Computed values

We ran r2SCAN+D3(BJ)-ATM on Ti3CuAl2 (P2/m) and found that its formation enthalpy is -0.32 eV per atom.

We ran MACE-MPA-0 (machine-learned potential) on Sr2IrCdIn (Cm) and found that its Hill shear modulus is 15.95 GPa, its VRH Young's modulus is 41.72 GPa, its maximum phonon frequency at Γ (simulation cell) is 144.2 cm^-1, its E_mix (ref. Sr2IrCd2 and Sr2IrIn2, both C2/m) is 0.537 meV/atom, its Poisson's ratio (Hill) is 0.308 and its polycrystalline longitudinal sound velocity is 2.921 km s⁻¹.

When a neutral calcium vacancy in Ca2Cu3ZnGe4 (P-4m2) (30-atom host supercell, chemical potentials taken from the elemental phases) is calculated with r2SCAN+D3(BJ), the E_form is 3.90 eV.

When a Ta4Mo(100) slab (I4/m) (10.9 Å slab) is calculated with GGA-PBEsol, the electronic density of states near the Fermi level (within about 0.2 eV) is 1.034 states/eV per atom.

We ran GGA-PBEsol on gold at the platinum position in PtZn7 (Fm-3m) (substituted fraction x = 1/4) (remark: doubtful) and found that its energy of substitution is 1.05 eV.

When InGaSb2 (C222) is calculated with WC, the electronic density of states near the Fermi level (within about 0.4 eV) is 0.423 states/eV per atom.

When neutral germanium on the copper site (site 3 of 4) in Cu9Zn2Ge (P4/mmm) (48-atom host supercell, chemical potentials taken from the elemental phases) is calculated with r2SCAN+SOC (remark: doubtful: it includes the strain energy of another functional's geometry), the E_form is 0.52 eV.

We ran GGA-PBEsol on Ca2AgCu3Sn4 (C222) and found that its electronic density of states near the Fermi level (within about 0.4 eV) is 0.380 states/eV per atom.

When BaSr2CrF8 (P-1) is calculated with r²SCAN (remark: doubtful), the conduction-band effective mass is 8.40 m0.

When a neutral platinum vacancy in Pt2CuGa (I4/mmm) (32 atoms per supercell) is calculated with r2SCAN+SOC, the electronic density of states near the Fermi level (within about 0.4 eV) is 0.272 states/eV per atom.

We ran MACE-MPA-0 (machine-learned potential) on Pd substituting for Ag (next to 12 Ag) in Ag3Cu2 (P4/mmm) (1 in 24) and found that its energy of substitution is -0.24 eV.

We ran r²SCAN on a thortveitite-type calcium pyroarsenate(110) slab (16.6 Å slab) (remark: doubtful: the cells may differ in a second way, such as a distortion that only some of them made, so their differences needn't come from the stated change) and found that its CBM depth below vacuum is 2.42 eV.

We ran r2SCAN+rVV10 on an Ag6Cu(11-20) slab (R-3) (3.7 Å slab) and found that its calculated band gap is 0.00 eV.

When the (0001) surface of Fe2Co2Ge (R-3m) (12.4 Å film) is calculated with v2-sregTM, the magnetic moment is 1.64 μ_B/atom.

We ran r²SCAN on germanium at the titanium position in C11b Ti2Pd (substituted fraction x = 1/18) and found that its lattice constant a is 3.075 Å, its lattice constant c is 10.04 Å, its average bond length at the dopant site (14 nearest neighbors) is 2.929 Å and its change in cell volume per atom is -0.629 %.

We ran r2SCAN+rVV10 on a neutral Fe vacancy in Ba2FeTaO6 (Fm-3m) (40-atom cell) (remark: not the ground state) and found that its calculated widest gap in the density of states around E_F is 0.622 eV and its calculated electronic gap between occupied and empty levels is 0.000 eV.

We ran r2SCAN+D3(BJ) on a sheet of scandium tribromide (R-3) (3-layer) and found that its energy of cleavage is 0.20 J/m^2.

We ran HSE on a CoCu2Al(11-20) slab (R3m) (3.9 Å slab) and found that its electronic density of states near the Fermi level (within about 0.2 eV) is 0.234 states/eV per atom, its spin polarization ratio near the Fermi energy is 26.36 % and its largest atomic spin magnetic moment is 1.965 μ_B.

When neutral hafnium on the nickel site in Hf2RhNiCu2Al2 (P-4m2) (32-atom host supercell, chemical potentials taken from the elemental phases) is calculated with PET-OMat-S (machine-learned potential), the E_form is 3.06 eV.

We ran LDA on NaTaBr6 (C2/m) (remark: doubtful) and found that its conduction-band effective mass is 1.24 m0.

When BaLa2SnO6 (P2_1/c) is calculated with r²SCAN, the formation enthalpy is -2.96 eV per atom.

When a neutral tin vacancy (next to 3 Se) in Sn2SSe (R3m) (28 atoms per supercell) is calculated with HSE, the calculated electronic gap between occupied and empty levels is 0.000 eV.

We ran PET-MAD-S 1.6 (machine-learned potential) on Zr2TiCu (P4/mmm) and found that its formation enthalpy is -0.05 eV per atom.

We ran r²SCAN on zirconium at the hafnium position in rocksalt hafnium mononitride (substituted fraction x = 1/27) and found that its electronic density of states near the Fermi level (within about 0.4 eV) is 0.280 states/eV per atom.

We ran r²SCAN on neutral iridium on the tungsten site in W6IrCo (Pm-3) (32-atom host supercell, chemical potentials taken from the elemental phases) and found that its E_form is -0.38 eV.

We ran HISS on AuAlSeS (Cm) and found that its calculated band gap is 2.47 eV.

We ran GGA-PBEsol on the (110) surface of FeZn2 (I4/mmm) (3.6 Å film) (remark: doubtful) and found that its spin polarization ratio near the Fermi energy is -1.41 %.

When arsenic at the sulfur position in tin(IV) sulfide (I4_1/amd) (substituted fraction x = 1/16) is calculated with GGA-PBEsol, the lattice constant a is 7.295 Å, the lattice constant c is 10.47 Å, the average bond length at the dopant site (3 nearest neighbors) is 2.716 Å and the change in cell volume per atom is 0.389 %.

When neutral zinc on the gallium site in Sc4RhZnGa2 (R-3m) (32 atoms per supercell) is calculated with HSE, the electronic density of states near the Fermi level (within about 0.4 eV) is 0.389 states/eV per atom.

When a TiAuAl(110) slab (F-43m) (12.8 Å slab) is calculated with LDA, the WF is 3.93 eV.

We ran GGA-PBEsol on an AgZn2GaO4(100) slab (I-42m) (4.8 Å slab) and found that its surface energy σ is 1.24 J/m^2.

When manganese at the tantalum position in M-type lutetium tantalate (C2/c) (substituted fraction x = 1/4) is calculated with HSE, the calculated widest gap in the density of states around E_F is 2.862 eV, the calculated electronic gap between occupied and empty levels is 2.862 eV, the total spin moment per cell is 2 μ_B and the largest atomic spin magnetic moment is 1.795 μ_B.